{"formula": "a shorted capacitor of polar (Pca21) Hf0.5Zr0.5O2 (001) between W(110) electrodes", "case": "8 cation planes thick, ordered alloy, bcc W strained to fit the film, abrupt single-domain model, polarization counted from cubic fluorite, with La in place of all the outermost cations and 1/2 O removed for each outermost cation at its top interface, polarized toward the top interface", "xc": "RPBE on r²SCAN+rVV10 geometries", "remark": "the same calculation in HSE06 missed its lab check", "electron barrier height for polarization directed away from the interface [eV]": 1.32, "φBn at the interface where P points from the film into the electrode [eV]": 1.40, "p-type Schottky barrier with polarisation pointing away from the interface [eV]": 2.82, "Schottky barrier for holes ΦBp (P toward the contact) [eV]": 2.74}
{"formula": "a shorted capacitor of polar (Pca21) Hf0.5Zr0.5O2 (111) between Ru(0001) electrodes", "case": "10 cation planes thick, ordered alloy, hcp Ru strained to fit the film, abrupt single-domain model, polarization counted from cubic fluorite", "xc": "r²SCAN+rVV10", "remark": "the same calculation in HSE06 missed its lab check", "electron barrier height for polarization directed away from the interface [eV]": 1.82, "φBn at the interface where P points from the film into the electrode [eV]": 2.06, "p-type Schottky barrier with polarisation pointing away from the interface [eV]": 2.76, "Schottky barrier for holes ΦBp (P toward the contact) [eV]": 2.53}